DFT results

substitutional C_O in the TiN(001)-electrode/a-HfO<sub>2</sub>/TiN(001)-electrode stack, d = 2.3 Å from the electrode's outermost plane, interface 1, 2 Hf + 1 Ti coordination, 8.6×10¹³ cm^-2 by DFT-PBEsol (remark: one site in one model; includes another atom's leaving its site; includes a wider rearrangement of the stack; another form of the defect shifts it differently; only its sign was checked against measurements) -> shift of the metal/oxide barrier for electrons (positive toward higher effective work function) 0.40 eV
Sc on Hf's site in a stack of monoclinic HfO2(010) between Mo(110) electrodes with 5.6 more O per nm², 3.2 Å from the electrode's outer plane at interface 1, in the monoclinic HfO2, at a site bonded to 7 O, 9.4×10¹³ per cm² by DFT-r2SCAN (remark: one site in one model; another form of the defect shifts it differently; only its sign was checked against measurements) -> shift of the metal/oxide barrier for electrons (positive toward higher effective work function) 0.20 eV
C-for-O substitution in the TiN(001)/a-ZrO<sub>2</sub>/TiN(001) stack (excess O: 5.2 nm⁻²), d = 1.0 Å from the electrode's outermost plane, interface 1, 1 Ti + 2 Zr coordination, 8.6×10¹³ cm^-2 by DFT-r2SCAN (remark: one site in one model; the defect moves or rebonds away from this site; includes another atom's leaving its site; includes a wider rearrangement of the stack; another form of the defect shifts it differently; only its sign was checked against measurements) -> shift of the metal/oxide barrier for electrons (positive toward higher effective work function) -0.18 eV